r2SCAN+rVV10 run on BiSeBr (Pnma) finished: specific heat capacity at constant volume cV (T = 298 K) = 0.198 J/g·K
r²SCAN run on LiInRh4O8 (F-43m) finished: specific heat capacity at constant volume cV (T = 298 K) = 0.390 J/g·K
r²SCAN run on Li8SiO6 (octalithium silicate) (P63cm) finished: specific heat capacity at constant volume cV (T = 298 K) = 1.40 J/g·K
r²SCAN run on kieserite-type MgSeO4·H2O finished: specific heat capacity at constant volume cV (T = 298 K) = 0.733 J/g·K